the vapor-phase ligand metathesis of MoF5 with AlI3 giving MoF4I and AlFI2 was studied in ωB97X-D3(BJ), where its newly formed Mo–I bond distance in product 1 equals 2.54 Å, its MBO(Mo–I) for the new bond in the first product equals 1.31, its Mo Hirshfeld charge (first product) equals 0.90 e, its length of the newly formed Al–F bond in the second product equals 1.64 Å, its Al–F Mayer bond order in the second product (new bond) equals 1.14 and its Hirshfeld atomic charge of Al in the second reaction product equals 0.50 e.